Simulation summary

Formula & System & Theory & Remark & Result \\
\hline
MnPS₃ (001) grown on Cu₂HgSiS₄ (110) & - & r2SCAN+rVV10 with HSE06 band edges & - & valence band offset (MnPS₃ relative to Cu₂HgSiS₄) -1.18 eV; conduction band offset (MnPS₃ relative to Cu₂HgSiS₄) 0.17 eV \\
HfRh₃–BAs (001) interface & - & r2SCAN & - & specific interface energy γi 0.71 J m⁻² \\
Au₂Pb–Si (001) interface & - & r2SCAN & - & specific interface energy γi 0.44 J m⁻² \\
InP (110) grown on AlSb (110) & - & r2SCAN+rVV10 with HSE06 band edges & - & valence band offset (InP relative to AlSb) -0.69 eV \\
film of Tm₀.₈Y₀.₂O₁.₅ on single-layer WS₂ & - & dielectric-dependent PBE0 & a learned potential made the glass; this method failed its lab check; 4f levels left out & theoretical insulator band gap 5.699 eV \\
SnO₂ (101)/TiO₂ (100) [P4₂/mnm] & - & r2SCAN+rVV10 & - & work of separation (WoS) 2.75 J m⁻²; shortest interatomic distance across the interface 1.99 Å; interface dipole 0.01 eV \\
NbIr₃ (110)/NdPdBi (110) & - & r2SCAN+rVV10 & this method failed a lab check: work of separation & work of separation (WoS) 3.30 J m⁻² \\
Pm-3m Ti3AlC(100) on I4/mmm TiAl3(001) & - & r2SCAN+rVV10 & - & work of separation (WoS) 3.45 J m⁻²; shortest interatomic distance across the interface 2.04 Å; ΔΦ (Ti₃AlC relative to TiAl₃) 0.02 eV \\
MgO (100)/MoN (101̄0) & - & r2SCAN+rVV10 & this method missed its lab check & film's static dielectric constant along the surface normal 9.75 \\
BaWO₄ (001) contacted by Ho (101̄0) & - & r2SCAN+rVV10 with HSE06 band edges & this method failed a lab check: a barrier's change between two metals on one substrate; 4f levels left out & electron barrier height 1.03 eV; hole barrier height 5.19 eV \\
P63/mmc InSe(0001) on R-3m Ba2PCl(0001) & - & r2SCAN+rVV10 & - & work of separation (WoS) 0.15 J m⁻²; shortest interatomic distance across the interface 3.15 Å; interface dipole 0.29 eV \\
PtGe₂–β-Ga₂O₃ (010) interface & - & r2SCAN with HSE06 band edges & this method failed its lab check & electron barrier height 0.62 eV; hole barrier height 3.57 eV \\
Li₂Se (111)/Bi₂Te₂Se (0001) & - & r2SCAN+rVV10 & - & work of separation (WoS) 0.28 J m⁻²; shortest interatomic distance across the interface 2.91 Å; interface dipole -0.11 eV \\
Ni₂In₃ (101̄0)/ZnSnAs₂ (110) & - & r2SCAN+rVV10 & - & shortest interatomic distance across the interface 2.31 Å; interface dipole -0.47 eV \\
HfW₂–c-BN (110) interface & - & r2SCAN & - & specific interface energy γi 3.36 J m⁻² \\
F-43m GaN(110) on Fm-3m GeTe(100) & - & r2SCAN+rVV10 & - & work of separation (WoS) 1.02 J m⁻²; shortest interatomic distance across the interface 1.97 Å; interface dipole 0.03 eV \\
H as an interstitial at the interface of Er3Si5(0001) on Si(111) & 0.65×10¹⁴ per cm² & r2SCAN & an idealized interface; this method failed its lab check & impurity energy at the interface relative to the Si interior -2.56 eV; energy to transfer the dopant from the Er₃Si₅ interior to the interface -0.63 eV; ΔSBH for electrons (doped − undoped) 0.00 eV \\
CaZn₂P₂ (0001)/MgO (100) & - & r2SCAN+rVV10 & - & work of separation (WoS) 0.58 J m⁻²; shortest interatomic distance across the interface 2.13 Å; interface dipole 1.12 eV \\
P4/mmm TaRu(110) on P-1 Te3SeO8(001) & - & r2SCAN+rVV10 & this method failed a lab check: work of separation & work of separation (WoS) 4.07 J m⁻² \\
Ba₃As₂O₈ (011̄2) grown on Co₃O₄ (110) & - & r2SCAN+rVV10 with HSE06 band edges & - & valence band offset (Ba₃As₂O₈ relative to Co₃O₄) -1.83 eV; conduction band offset (Ba₃As₂O₈ relative to Co₃O₄) 1.23 eV \\
ZrSiS (001)/Sb₂Te₃ (0001) & - & r2SCAN+rVV10 & this method failed a lab check: work of separation & work of separation (WoS) 0.34 J m⁻² \\
Rh (111)–corundum-type In₂O₃ (011̄2) interface & - & r2SCAN+rVV10 with HSE06 band edges & - & electron barrier height 0.10 eV \\
Au–ZnSe (110) interface & - & r2SCAN & - & specific interface energy γi 0.91 J m⁻² \\
ScIr₂–ZnTe (001) interface & - & r2SCAN & - & specific interface energy γi 0.44 J m⁻² \\